First-principles data

## HfF₄(100) with a single extra HfF₄ formula unit, ligand transfer F* + BCl3 → Cl* + BFCl2, which hands Cl to the added Hf atom (originally bonded to 6 F), surface area of 1.52 nm² per cell
rev-vdW-DF2//r2SCAN+rVV10 results
remark: r2SCAN+rVV10 missed its lab check on barriers; a higher saddle may lie on the way; a more strongly bound state lies off this path
E_a,overall (largest rise from any state to a later one, incl. desorption): 0.37 eV

## monoclinic ZrO₂, Cl-for-O substitution complexed with a Nb-for-Zr substitution, charge +1, spin 1/2, on the O site with 3 Zr at a mean 2.09 Å, about C1 symmetry, nucleus: Cl with 1 Nb at 2.37 Å, 2 Zr at 2.45 to 2.62 Å and 3 O at 2.63 to 2.70 Å, part of the defect, 2.37 Å from the atom with the most spin
DD-PBE0 on HSE06 geometries results
remark: the sign means little, as η is near 1
eQV_zz/h for ³⁵Cl: -13.0 MHz

## hydroxylated (110) face of rutile SnO₂ with 4.7 terminal OH and 4.7 bridging OH per nm², reaction O-SnCl3* + H2O → O-SnCl2(OH)* + HCl (co-reactant's ligand exchange; following O-H* + SnCl4 → O-SnCl3* + HCl; the grafted Sn is bonded to one O and one OH of the surface), A = 1.29 nm² per surface cell
RPBE//r2SCAN+rVV10 results
remark: r2SCAN+rVV10 missed its lab check on barriers; sensitive to the slab's thickness
activation energy with respect to the adsorbed reactant: 0.82 eV
ΔE_TS with reactants at infinite separation as reference: 0.76 eV
reverse barrier from the adsorbed products: 0.27 eV
E_a,overall incl. desorption (largest energy increase from any state to a later one): 0.82 eV

## (OH + H)/Si(100)-(2×1) at one pair per dimer with all OH along the same edge of the row, reaction O-H* + O-AlMe(OiPr)* → (O)2Al(OiPr)* + CH4 (later ligand exchange; following O-H* + AlMe2(OiPr) → O-AlMe(OiPr)* + CH4; the grafted Al is bonded to one O and one OH of the surface), in-plane supercell area of 1.18 nm²
HSE06-D3(BJ)//r2SCAN+rVV10 results
remark: its k-points omit Γ, so the gap may be too wide
calculated electronic gap of the thin slab model with its surface states prior to the reaction step: 1.98 eV
E_HOMO − E_vac of the slab before the reaction step: -5.75 eV
position of the initial slab's lowest empty electronic state relative to E_vac: -3.77 eV
calculated post-reaction bandgap of the thin slab with surface states included and any volatile product desorbed: 1.97 eV
highest occupied level of the slab relative to the vacuum level after the reaction and removal of any gaseous product: -5.14 eV
slab LUMO energy relative to vacuum after the reaction step (any gaseous product removed): -3.17 eV

## amorphous In-Ga-Zn oxide (In:Ga:Zn = 5:1:6), O atom (bonded to 4 In and 1 Zn; to 3 In and 1 Zn without the defect; 2.56 Å from the defect) at an O vacancy holding one H (charge +1; as H on metal; the missing O was bonded to 2 In and 2 Zn; nearest metals In at 1.8 Å, In at 2.1 Å, Zn at 2.4 Å, Zn at 2.7 Å and Zn at 2.9 Å)
HSE06 on r2SCAN geometries results
remark: such values missed their lab check; a learned potential made the glass; includes a lasting rearrangement of the glass
¹⁷O C_Q: 1.47 MHz

## HCOOH* dissociation to HCOO* + H* on CO/Ir(111) with 3.9 CO species/nm², in-plane cell area 1.03 nm²
harmonic transition-state theory on optB88-vdW//rev-vdW-DF2 results
remark: the same calculation in rev-vdW-DF2 missed its lab check on clean surfaces' barriers
log10 of the rate constant of the forward reaction in s⁻¹ at 200 °C: 9.6
log10 of the rate constant of the forward reaction in s⁻¹ at 300 °C: 10.2
log10 of the rate constant of the forward reaction in s⁻¹ at 400 °C: 10.6
log10(k_rev/s⁻¹) at 300 °C, per site at unit coverages: 6.3

## clean (112̄0) surface of AlN, neutral Ca atom on Al's site, in-plane supercell area of 1.07 nm²
r2SCAN+rVV10 results
remark: includes a rearrangement of the surface; its k-points omit Γ, so the gap may be too wide
highest occupied level of the slab with Ca in the top atomic layer, relative to vacuum: -4.84 eV
E_LUMO of the slab with Ca in the outermost atomic layer, referenced to the vacuum level: -4.07 eV
highest occupied level of the slab with Ca in the second atomic layer, relative to vacuum: -5.85 eV
LUMO level of the slab with Ca one layer below the top atomic layer (vacuum level = 0): -4.66 eV

## Se vacancy with added F near the interface of h-BN on monolayer WSe2, 1.6 Å from interface 1, on the WSe₂ monolayer side
HSE06+D3(BJ) results
remark: one site in one model; this method missed its lab check
isotropic W-183 hyperfine coupling constant of the atom with the largest spin density, charge state -2: 17.6 MHz

## amorphous multicomponent oxide with In, Ga and Zn cations in a mole ratio of 3:1:1, O atom (bonded to 3 In and 1 Ga at 1.90 to 2.38 Å), non-defective cell, melt-quench realization 6
LAK on r2SCAN geometries results
remark: such values missed their lab check; a learned potential made the glass
¹⁷O C_Q: 2.14 MHz

## anatase (TiO₂), vanadium-for-Ti substitution, charge -1, spin 1, about C2v symmetry, nucleus: O with 2 Ti at 1.88 to 1.95 Å and 1 V at 1.97 Å, 1.97 Å from the atom with the most spin, mean of 2 alike
HSE06 results
remark: the sign means little, as η is near 1
¹⁷O quadrupole coupling constant: -1.26 MHz
asymmetry parameter η: 0.93

## gas-phase abstraction from Al(CH₃)₂Cl by atomic bromine to form Al(CH₂)(CH₃)Cl and HBr
ωB97M-V//ωB97X-D3(BJ) results
remark: this method missed its lab check on activation energies; the saddle lies below the separated products
ΔH‡ (298 K, doublet path, vs. separated reactants): 38.6 kJ mol⁻¹

## elementary step Rh(CH₂CHCH₂)₃* + O* → Rh(CH₂CHCH₂)₂(CH₂CHCH)* + OH* on Rh(100)
rev-vdW-DF2 results
remark: this method missed its lab check; a bond is so stretched that an adsorbate may be little more than its pieces; the barrier may be far too high, as the path may not begin at the reactant's lowest pose
activation barrier with respect to the separately adsorbed reactants: 0.88 eV

## lone copper adatom at a B step on Cu(111) whose edge has ruthenium in every second site
transition-state theory on RPBE with PBEsol's prefactor results
remark: the same calculation in r2SCAN+rVV10 missed its lab check on barriers; the added element's arrangement is assumed; only a scale, as the barrier is under 3 kT
per-path rate constant for adatom hopping on the terrace at 25 °C: 1.7e+11 s⁻¹
per-path rate constant for adatom hopping on the terrace at 100 °C: 2.8e+11 s⁻¹
per-path rate constant for adatom hopping on the terrace at 250 °C: 4.8e+11 s⁻¹
per-path rate constant for adatom hopping on the terrace at 400 °C: 6.5e+11 s⁻¹

## cubic La₂O₃, Al-for-La substitution, 24d site, 6-fold O coordination, mean distance 2.45 Å
r2SCAN with HSE06 band edges results
remark: the carriers may be the host's own; a charge may not be stable
zero-phonon line (ZPL) for electron capture at q = +2: 3.61 eV
Franck–Condon shift for electron capture at charge +2: 2.97 eV
classical activation energy for non-radiative electron capture by a centre of charge +2: 0.03 eV

## aqueous reaction C2H10O3Si3 (SMILES C[Si]1(C)O[SiH2]O[SiH2]O1) + H3PO4 → Si(CH3)2(OP(O)(OH)2)(OSiH2OSiH2OH), 1 M in pure H2O, no dissociation, no explicit solvent waters
DLPNO-CCSD(T)/CBS//B3LYP-D4 plus ωB97M-V/SMD solvation results
remark: checked against only a few measurements
reaction free energy at 25 °C: 5.4 kJ mol⁻¹

## [Mo(C₂H₄NO₂)(H₂O)₄]²⁺(aq), octahedral, quartet, ligand bound by 1 amine N and 1 carboxyl O; ligand, in any protonation state: glycinate
B3LYP-D4/C-PCM with no outer waters results
harmonic frequency of the highest-energy normal mode: 3795 cm⁻¹

## zinc-blende GaSb (F-43m), interstitial H, charge -1, no free-carrier scattering
PBEsol (partly with r2SCAN force constants) + T-matrix and Boltzmann transport results
remark: the same calculation in r2SCAN missed its lab check on dopants that give free carriers; the defect's scattering is probably a little low; from a small supercell, whose images affect the defect strongly; the host's gap nearly or wholly closes in this functional
phonon thermal conductivity at 300 K and a defect density of 1 × 10¹⁷ cm⁻³: 29.9 W/m-K
lattice component of the thermal conductivity at 300 K with 1 × 10¹⁸ defects per cm³: 29.3 W/m-K
lattice heat conductivity for 1 × 10¹⁹ defects per cubic centimeter at 300 K: 25.4 W/m-K
lattice heat conductivity for 1 × 10²⁰ defects per cubic centimetre at 300 K: 14.9 W/m-K
κ_lat(300 K) at a defect concentration of 1×10²¹ cm⁻³: 6.27 W/m-K

## O₂ adsorption on GaN(0001) with Cl coverage of three quarters relative to the top Ga atoms, undissociated, 0.95 molecules/nm²
rev-vdW-DF2//r2SCAN+rVV10 results
remark: not checked against measurements; the slab has an unscreened polarization field
E_ads (negative for stable adsorption): -0.08 eV

## W/o-Hf₀.₅Zr₀.₅O₂/W stack in short circuit ((001)-oriented Pca2_1 film, (110)-oriented metal), 8-cation-plane ordered-alloy film, bcc W electrodes strained to the film's in-plane lattice, abrupt monodomain model, P referenced to cubic fluorite, top electrode's interfacial plane replaced by Ti, polarization directed away from the top interface
LDA on r2SCAN+rVV10 geometries results
remark: the same calculation in HSE06 missed its lab check
electron injection barrier at the electrode from which the polarization points away: 0.91 eV
electron barrier height for polarization directed toward the interface: 1.71 eV
hole Schottky barrier height with polarization pointing away from the interface: 3.10 eV
hole injection barrier at the electrode to which the polarization points: 2.30 eV

## cleavage by aqueous NH₃ of the Ti–N bond in a Ti(OH)₃-NHTi(OH)₃ cluster modeling the oxidized surface of titanium nitride, extra explicit waters: 3, etchant: 1 M, path: new group binds to the metal first
r2SCAN-D4/SMD//B3LYP-D4 results
remark: this method missed its lab check; no saddle was found, so a constrained structure stands in for it; includes the metal's uptake of water; the metal may hold too few waters; forms with a further bridge, which can be much lower, were left out
G_rel(TS2) at 25 °C (Ti–N bond rupture, isolated reactants = 0): -21.7 kJ mol⁻¹

## w-AlN, C-for-N substitution complexed with a Ge-for-Al substitution, charge -1, spin 1/2, about Cs symmetry, nucleus: Ge with 1 C at 1.91 Å and 3 N at 2.02 to 2.05 Å, part of the defect and with the most spin
HSE06 results
remark: this charge is never the stable one; the isotropic part lacks core polarization
⁷³Ge A-tensor principal component with the smallest absolute value: -494 MHz
intermediate-magnitude principal value of the ⁷³Ge hyperfine tensor: -495 MHz
largest-magnitude principal value of the ⁷³Ge hyperfine tensor: -525 MHz

## the aqueous oxidation of the Si-B bond of SiH2(OH)-BH3⁻ (a cluster model of boron-doped silicon) by H2O2 with F⁻, 3 further explicit waters, etchant at 1 mol/L, its parts already together, one-step oxidation
ωB97M-V/SMD//B3LYP-D4 results
remark: this method missed its lab check; the change with temperature is unreliable; continuum solvation is poor at so high a charge
maximum Gibbs energy rise from the reactants or any minimum to a later transition state at 80 °C: 142.2 kJ mol⁻¹
log10 of the Eyring rate constant per bond (s⁻¹) at 80 °C and 1 M preassociated etchant: -8.2

## the reaction Ru(EtCp)(dmpd)* → Ru(dmpd)* + (EtCp)* on Ru(10-15) precovered with 11.8 H per nm², 1.69 nm² cell, dmpd: 2,4-dimethylpentadienyl
r2SCAN+rVV10//rev-vdW-DF2 results
remark: the same calculation in rev-vdW-DF2 missed its lab check on clean surfaces' barriers; the barrier may be far too high, as the path may not begin at the reactant's lowest pose; DFT didn't follow the whole path
reaction barrier measured from the adsorbed reactant: 1.81 eV
transition-state energy relative to the gas-phase reactant: -1.49 eV

## amorphous multicomponent oxide with In, Ga and Zn cations in a mole ratio of 1:4:1, Ga atom (with a share of the trapped electrons; neighbours O at 1.92 and 2.04 Å; nearest metal Zn at 2.68 Å; 2.22 Å from the defect) at an O vacancy holding one H (charge -1; as H on metal; the missing O was bonded to 1 In, 2 Ga and 1 Zn; nearest metals Zn at 2.1 Å, In at 2.2 Å, Ga at 2.2 Å, Ga at 2.8 Å and Zn at 3.1 Å)
r2SCAN results
remark: a learned potential made the glass; it may ionize in a larger cell; metals trap two of the electrons, and in HSE06 such forms are almost never as stable as charge +1
excess s-electron population in the atomic sphere over that of the same atom in the absence of the defect: 0.36